r²SCAN+rVV10 run on glassy indium silicon gallium zinc oxide (Si/(In+Si+Ga+Zn) = 0.28, Ga/(In+Si+Ga+Zn) = 0.22, Zn/(In+Si+Ga+Zn) = 0.2) (remark: a learned potential made the glass) finished: mass density (ρ) = 4.910 g/cm3, tensile modulus = 96.397 GPa, mean number of nearest neighbours around a cation = 4.677, bond length (mean) = 1.941 Å, formation energy per atom = -2.176 eV/atom
r²SCAN+rVV10 run on glassy Te-Ge-Se-Sb (28 at.% Ge, 24 at.% Se and 14 at.% Sb, balance Te) (remark: a learned potential made the glass) finished: mass density (ρ) = 5.24 g/cm3
r²SCAN+rVV10 run on glassy hafnium silicon lanthanum oxide (Hf0.84Si0.1La0.06O1.97) (remark: a learned potential made the glass) finished: mass density (ρ) = 8.579 g/cm3, tensile modulus = 133.273 GPa, mean number of nearest neighbours around a cation = 6.204, bond length (mean) = 2.104 Å, formation energy per atom = -3.653 eV/atom
r²SCAN+rVV10 run on amorphous Y47Hf32Sc21 oxide (remark: a learned potential made the glass) finished: mass density (ρ) = 6.442 g/cm3, tensile modulus = 139.277 GPa, mean number of nearest neighbours around a cation = 6.306, bond length (mean) = 2.200 Å, formation energy per atom = -3.815 eV/atom
r²SCAN+rVV10 run on amorphous Hf70Sc30 oxynitride with 50% N (remark: a learned potential made the glass) finished: mass density (ρ) = 8.35 g/cm3
r²SCAN+rVV10 run on glassy Se-Si (48 at.% Si, balance Se) (remark: a learned potential made the glass) finished: mass density (ρ) = 3.23 g/cm3
a learned potential run on amorphous Si79Sc21 oxynitride with 28% N finished: mass density (ρ) = 2.769 g/cm3, atomic density (N) = 77.468 atoms/nm³, mean cation co-ordination number = 4.298
r²SCAN+rVV10 run on glassy niobium titanium tungsten silicon oxide (Ti/(Nb+Ti+W+Si) = 0.38, W/(Nb+Ti+W+Si) = 0.11, Si/(Nb+Ti+W+Si) = 0.07) (remark: a learned potential made the glass) finished: mass density (ρ) = 4.29 g/cm3
r²SCAN+rVV10 run on glassy Al-doped La2O3 (12 cation % Al) (remark: a learned potential made the glass) finished: mass density (ρ) = 6.00 g/cm3
r²SCAN+rVV10 run on amorphous Sb30Ge7Se56S7 (remark: a learned potential made the glass) finished: mass density (ρ) = 4.94 g/cm3
r²SCAN+rVV10 run on glassy hafnium aluminum zirconium oxide (Al/(Hf+Al+Zr) = 0.37, Zr/(Hf+Al+Zr) = 0.06) (remark: a learned potential made the glass) finished: mass density (ρ) = 7.330 g/cm3, tensile modulus = 149.628 GPa, mean number of nearest neighbours around a cation = 5.772, bond length (mean) = 2.019 Å, formation energy per atom = -3.542 eV/atom
r²SCAN+rVV10 run on glassy silicon zinc oxide (Si0.77Zn0.23O1.77) (remark: a learned potential made the glass; the cells have voids) finished: mass density (ρ) = 2.65 g/cm3